compound & space group & case & functional & remark & defect formation energy [eV] \\
\hline
GaAl$_3$N$_3$P & P3m1 & neutral aluminum antisite on the gallium site ($\mathrm{Al_{Ga}}$), 32-atom supercell, referenced to the pure elements & PBE+D3(BJ) & doubtful: it includes the strain energy of another functional's geometry & -1.68 \\
InScO$_3$ & P6$_3$/mmc & neutral indium antisite on the scandium site ($\mathrm{In_{Sc}}$), 30-atom supercell, referenced to the pure elements & GGA-PBE & - & 4.98 \\
Zn6S5Se & P3m1 & neutral S vacancy (site 3 of 5), 36-atom cell, from the pure elements & GGA-PBEsol & - & 3.67 \\
In$_2$AlPAs$_2$ & Cm & neutral native aluminum interstitial ($\mathrm{Al_{i}}$), 30-atom supercell, referenced to the pure elements & r²SCAN+rVV10 & doubtful & 3.44 \\
ordered Al$_{0.5}$Ga$_{0.5}$N & R-3m & neutral gallium vacancy ($\mathrm{V_{Ga}}$), 28-atom supercell, referenced to the pure elements & GGA-PBE & - & 4.20 \\
VSe$_2$ & P-3m1 & neutral interstitial boron ($\mathrm{B_{i}}$), V-rich chemical potentials, 24 atoms per supercell, biaxial ε$_∥$ = +1.5% in (0001) & SevenNet-0 (machine-learned potential) & doubtful: it includes the strain energy of another functional's geometry & 0.46 \\
ordered Ge$_{0.25}$Si$_{0.75}$O$_2$ & P2/m & neutral germanium vacancy ($\mathrm{V_{Ge}}$), 48-atom supercell, referenced to the pure elements & LDA & doubtful: it includes the strain energy of another functional's geometry & 11.42 \\
LuBa$_2$Cu$_3$O$_6$ & P4/mmm & neutral copper vacancy ($\mathrm{V_{Cu}}$) (4-fold site), 48-atom supercell, referenced to the pure elements & r²SCAN & doubtful & 1.12 \\
theta-Al$_2$O$_3$ & C2/m & neutral interstitial fluorine ($\mathrm{F_{i}}$), Al-rich case, periodic cell with 30 atoms & GGA-PBE & - & 1.12 \\
KLi$_4$NbO$_5$ & P-1 & neutral lithium antisite on the niobium site ($\mathrm{Li_{Nb}}$), 44-atom supercell, referenced to the pure elements & r²SCAN & - & 12.65 \\
cubic CaF$_2$ & - & neutral fluorine vacancy ($\mathrm{V_{F}}$), Ca-rich case, periodic cell with 24 atoms & r²SCAN+D3(BJ)-ATM & - & 0.68 \\
B$_4$PN$_3$ & P-43m & neutral phosphorus vacancy ($\mathrm{V_{P}}$), 64-atom supercell, referenced to the pure elements & MACE-MPA-0+D3(BJ) (machine-learned potential) & - & 0.68 \\